We ran CCSD(T)//ωB97X-D3(BJ) on the CF2CBr + F channel of gas-phase C2F3Br dissociation (parent molecule: bromotrifluoroethylene) (remark: not checked against measurements) and found that its energy required to break the bond at T = 0 K is 4.97 eV.
We ran DFT-r2SCAN on a Zn atom (bonded to 5 O; 3.33 Å from the defect) at an O vacancy holding one H (charge -1; as H on metal; the missing O was bonded to 1 In, 1 Ga and 2 Zn; nearest metals Zn at 1.7 Å, Zn at 1.8 Å, Ga at 1.8 Å, In at 2.6 Å and Zn at 3.3 Å) in amorphous InGaZnO4 generated with a cooling rate of 270 K/ps (remark: such values missed their lab check; a learned potential made the glass; it may ionize in a larger cell; metals trap two of the electrons, and in HSE06 such forms are almost never as stable as charge +1) and found that its QCC C_Q for Zn-67 is 19.3 MHz and its electric field gradient asymmetry parameter is 0.88.
When H loss from CH3O* to give HCHO* and H* on the Si-terminated (10-11) facet of hexagonal-phase MoSi2 is calculated with harmonic transition-state theory on r2SCAN+rVV10//rev-vdW-DF2 (remark: the same calculation in rev-vdW-DF2 missed its lab check on barriers; the surface itself rearranges), the base-10 logarithm of the forward reaction rate constant in s⁻¹ at 200 °C is -3.5, the base-10 logarithm of the forward reaction rate constant in s⁻¹ at 300 °C is -0.7, the base-10 logarithm of the forward reaction rate constant in s⁻¹ at 400 °C is 1.3 and the log10 of the backward rate constant in site⁻¹ s⁻¹ at 300 °C and unit coverages is -0.2.
When the reaction Ru(chd)(CO)3* → Ru(cyclo[CH2CHCHCHCHCH])(CO)3* + H* on Ru(0001) precovered with 10.1 H per nm² (1.59 nm² cell, chd: 1,3-cyclohexadiene) is calculated with optB88-vdW//rev-vdW-DF2 (remark: the same calculation in rev-vdW-DF2 missed its lab check on clean surfaces' barriers; the search may have missed a lower arrangement of the layer), the E_a from the adsorbed reactant is 0.91 eV, the E_TS relative to the gas-phase reactant is -1.94 eV and the ΔΔE_TS (covered − clean, each vs. gas phase) is 0.91 eV.
We ran r2SCAN on HSE06 geometries on the point defect Al(La) in A-type La2O3 (Q = -1, S = 1/2, point group ~Cs) (remark: the cell is far too small for this state) and found that its summed spin population Σρ(Al) is 0.00 electrons, its summed spin population Σρ(La) is 0.56 electrons and its summed spin population Σρ(O) is 0.44 electrons.
When Si_Hf at the head-to-tail 90° (011) DW in o-HfO2 (Pca21) (twin by axis permutation (a,c,b), exchanging b and c, net defect charge 0, position (0.5, 0.5, 0) in the nonpolar prototype cell, A_wall = 74 Å² per defect) is calculated with LDA on r2SCAN+rVV10 geometries (remark: not checked against measurements), the absolute difference in defect energy between the two domains is 0.029 eV.
We ran DFT (LDA) on (Al, Ta) co-doped rutile TiO2 with 1 Al and 1 Ta on Ti sites in 8 formula units (lowest-energy configuration found, (001) film under 0% biaxial strain, space group Cm, ideal rutile axes with a ≤ b) (remark: not checked against measurements; the cell is polar, so this may be a frozen ferroelectric's response; undoped rutile TiO2 comes out much too soft; includes local shifts around the defects) and found that its ionic polarisation using formal charges is 6.7 μC/cm2.
When the point defect Ti(Zn) in ZnTe (zinc telluride) is calculated with r2SCAN+rVV10 (remark: the spin is unsure), the on-site magnetic moment of Ti in the -1 charge state, integrated over the PAW sphere is 1.92 μ_B.
When the reaction O-H* + HfCl4 → O-HfCl3* + HCl at a full inhibitor layer of butylphosphonic acid (bound by BuPO3H2 + OH* → PC4H10O3* + H2O; 5.4 per nm²) on amorphous Al2O3 with 7.2 OH/nm² (at a gas pressure of 10 Pa, in a 1.11 nm² simulation cell) is calculated with transition-state theory on r2SCAN+rVV10 (remark: not checked against measurements; from a constrained structure, not a true saddle; one patch of a glass that a learned potential made; the final products' energy is unknown; the reference layer relaxed to a lower form; the slab has a lower form; with estimated vibrations), the log10(r_net / s⁻¹) per site at 150 °C, competing reactions neglected is -73.4, the log10(r_net / s⁻¹) per site at 250 °C, competing reactions neglected is -59.4 and the log10(r_net / s⁻¹) per site at 350 °C, competing reactions neglected is -49.9.
We ran r2SCAN ΔSCF on the H(i)-Si(Hf) associate in HfZrO4 (hafnium zirconium oxide) (Pc) (polar orthorhombic phase, Hf and Zr in alternate (001) planes, charge -1, atom: Si with 1 H at 1.40 Å and 3 O at 1.64 to 1.66 Å, part of the defect) (remark: such values missed their lab check; the frozen core may make Si's shifts 10 to 20% too large) and found that its Si 2p XPS chemical shift vs. Si on the Hf site (q = 0) is -1.59 eV, its initial-state term of ΔE_B(Si 2p) (reference: Si on the Hf site, defect charge 0) is -1.56 eV and its core-hole screening contribution to the Si 2p binding-energy shift with respect to substitutional Si_Hf with charge 0 is -0.03 eV.
When the P(Si)-N(O) associate in alpha-quartz SiO2 (P3_221) (charge +1, spin 1/2, about C1 symmetry, nucleus: N with 1 P at 1.62 Å and 1 Si at 1.75 Å, part of the defect and with the most spin) is calculated with DFT-HSE06, the isotropic hyperfine parameter A_iso of ¹⁴N is 26.6 MHz, the axial part b of the ¹⁴N hyperfine interaction (A∥ = a_iso + 2b) is 39.9 MHz, the spin-up minus spin-down electron count in the atom's Voronoi cell is 0.849 electrons, the site-projected net spin of s character (PAW sphere) is 0.020 electrons and the atomic p spin population ρ_p (PAW sphere) is 0.542 electrons.
We ran ωB97X-D3(BJ) on gaseous BH2(NEt2)⁺ (doublet, cation of: (diethylamino)borane) and found that its Hirshfeld charge of the boron atom is 0.29 e, its Hirshfeld charge q per single-atom H ligand on the central B is -0.01 e, its total Hirshfeld charge of the N(C2H5)2 fragment is 0.73 e, its B Hirshfeld spin population is 0.08, its unpaired spin population on each terminal H of the central B from Hirshfeld analysis is 0.02 and its NEt2 Hirshfeld spin population is 0.88.